Simulation summary

Crystal & Space group & Method & Result \\
\hline
U2TlCs3Se6 & C2/m, monoclinic & r²SCAN+rVV10 & electrons per atom (filled shells, Cs 5p) 6.0; band centre from the valence band top (filled shells, Cs 5p) -9.13 eV; electrons per atom (filled shells, Tl 6s) 1.9; band centre from the valence band top (filled shells, Tl 6s) -4.53 eV; electrons per atom (filled shells, Tl 6p) 1.0; electrons per atom (filled shells, U 6d) 2.3 \\
Zr2NiRu & P4/mmm & r2SCAN & electrons per atom (filled shells, Zr 4d) 3.0; band centre from the Fermi level (filled shells, Zr 4d) -2.66 eV; electrons per atom (filled shells, Ni 3d) 8.8; band centre from the Fermi level (filled shells, Ni 3d) -2.45 eV; electrons per atom (filled shells, Ru 4d) 7.4; band centre from the Fermi level (filled shells, Ru 4d) -2.81 eV \\
Pt5Pd5La2 & Pmmm, orthorhombic & r2SCAN & electrons per atom (filled shells, Pt 5d) 9.0; band centre from the Fermi level (filled shells, Pt 5d) -3.22 eV \\
C8H12FeN2O4S & Pmc2_1, orthorhombic & r²SCAN+rVV10 & electrons per atom (filled shells, C 2p) 2.7; band centre from the valence band top (filled shells, C 2p) -6.37 eV; electrons per atom (filled shells, O 2p) 4.7; band centre from the valence band top (filled shells, O 2p) -5.92 eV; electrons per atom (filled shells, S 3p) 1.2; band centre from the valence band top (filled shells, S 3p) -9.29 eV \\
Ba4LaPt3O12 & C2/m & r2SCAN & electrons per atom (filled shells, Pt 5d) 7.5; band centre from the Fermi level (filled shells, Pt 5d) -3.95 eV; electrons per atom (filled shells, O 2p) 5.0; band centre from the Fermi level (filled shells, O 2p) -2.89 eV \\
Ir3NpB2 & P6/mmm, hexagonal & r2SCAN & electrons per atom (filled shells, B 2p) 2.5; band centre from the Fermi level (filled shells, B 2p) -5.28 eV \\
FeCr3W2 & R-3m, rhombohedral & r2SCAN & electrons per atom (filled shells, W 5d) 4.9; band centre from the Fermi level (filled shells, W 5d) -2.77 eV; electrons per atom (filled shells, Cr 3d) 5.2; band centre from the Fermi level (filled shells, Cr 3d) -2.32 eV; electrons per atom (filled shells, Fe 3d) 6.7; band centre from the Fermi level (filled shells, Fe 3d) -2.92 eV \\
In2Bi2Te5 & P-3m1, trigonal & r²SCAN+rVV10 & electrons per atom (filled shells, Bi 6s) 2.0; band centre from the Fermi level (filled shells, Bi 6s) -11.43 eV; electrons per atom (filled shells, Bi 6p) 2.7; electrons per atom (filled shells, In 5s) 1.3; band centre from the Fermi level (filled shells, In 5s) -5.27 eV; electrons per atom (filled shells, In 5p) 1.7 \\
Au4PdCa & F-43m, cubic & r2SCAN & electrons per atom (filled shells, Pd 4d) 9.7; band centre from the Fermi level (filled shells, Pd 4d) -1.58 eV; electrons per atom (filled shells, Au 5d) 9.7; band centre from the Fermi level (filled shells, Au 5d) -4.63 eV \\
V3MnRu4 & Pmmm & r2SCAN & electrons per atom (filled shells, V 3d) 3.8; band centre from the Fermi level (filled shells, V 3d) -2.92 eV; electrons per atom (filled shells, Mn 3d) 5.5; band centre from the Fermi level (filled shells, Mn 3d) -3.09 eV; electrons per atom (filled shells, Ru 4d) 7.3; band centre from the Fermi level (filled shells, Ru 4d) -3.43 eV \\
SnCu5Pd6 & Cmmm, orthorhombic & r2SCAN & electrons per atom (filled shells, Pd 4d) 9.5; band centre from the Fermi level (filled shells, Pd 4d) -3.09 eV; electrons per atom (filled shells, Cu 3d) 9.8; band centre from the Fermi level (filled shells, Cu 3d) -2.26 eV; electrons per atom (filled shells, Sn 5s) 1.3; band centre from the Fermi level (filled shells, Sn 5s) -8.52 eV \\
ZnNi4Ca2Sb3 & P-4m2, tetragonal & r2SCAN & electrons per atom (filled shells, Sb 5p) 4.1; band centre from the Fermi level (filled shells, Sb 5p) -3.68 eV \\